Calculated properties

The (11-20) surface of ZnGaAsS in R3m (9.8 Å film) was studied in r²SCAN, where its ionization potential (IP) equals 5.64 eV.

Within LDA, a neutral Zn vacancy (site 2 of 2) in mercury zinc sulfide (HgZn2S3) in R3 (periodic cell with 24 atoms) is found to have a theoretical maximum bandgap in the neighbourhood of the Fermi energy of 0.798 eV and a theoretical energy separation between the highest filled and lowest empty states of 0.000 eV.

the Nb-Ru-Rh-Al compound Nb4RuRhAl6 in P-3m1 was studied in LDA, where its ΔE_mix vs. P63/mmc Nb2RhAl3 and P63/mmc Nb2RuAl3 equals -3.775 meV atom⁻¹.

Within r²SCAN, the (100) surface of CoPt2 in I4/mmm (5.4 Å film) is found to have a net magnetic moment μ of 0.97 Bohr magnetons per atom.

zinc sulphide in Cm was studied in r2SCANh, where its theoretical maximum bandgap in the neighbourhood of the Fermi energy equals 3.567 eV and its theoretical energy separation between the highest filled and lowest empty states equals 3.567 eV. In experiments on ZnS (phase not stated), the band gap is 3.6 eV (300 K).

Within SevenNet-0 (machine-learned potential), the Co-Ni-In compound Co5NiIn2 in I4/mmm is found to have a K0 of 142 GPa.

Within HSE06, CrMnAl in I4mm is found to have a theoretical bandgap of 0.00 eV.

A Sn-for-Mg substitution in magnesium sesquicarbide in Pnnm (sublattice concentration 1/12) was studied in r²SCAN (remark: doubtful: the result may have an error that comes from the set-up or the analysis), where its ⟨dNN⟩ (dopant site, 5-fold coordination) equals 2.526 Å.